- BaCo4Sb12 skutterudite: r2SCAN magnitude of the Co spin magnetic moment with spin-orbit coupling 0.63 Bohr magnetons, total spin magnetic moment with spin-orbit coupling 2.00 μB per formula unit
- tetragonal Li2MnHfO4 in I-4m2, #119: r2SCAN+U magnitude of the Mn spin magnetic moment with spin-orbit coupling 4.14 Bohr magnetons
- monoclinic Na3Pa2TiSe6 in C2/m, #12: r2SCAN magnitude of the Pa spin magnetic moment with spin-orbit coupling 1.07 Bohr magnetons, magnitude of the Ti spin magnetic moment with spin-orbit coupling 1.38 Bohr magnetons
- monoclinic Mn5Te8 in C2/m, #12: r2SCAN+rVV10 magnitude of the Mn spin magnetic moment with spin-orbit coupling 4.00 Bohr magnetons, magnitude of the Te spin magnetic moment with spin-orbit coupling 0.15 Bohr magnetons, total spin magnetic moment with spin-orbit coupling 19.24 μB per formula unit